[r²SCAN] (0 0 1)-oriented C2 N1 O3 Zr6 surface (C2/m, monoclinic), terminated by half a layer of O over 3 Zr: surface energy γ = 1.35 J/m²